Computed values

r2SCAN run on ZrPdP (zirconium palladium phosphide) in P-62m, #189 finished: density of states within about 0.2 eV of the Fermi energy = 0.647 states/eV per atom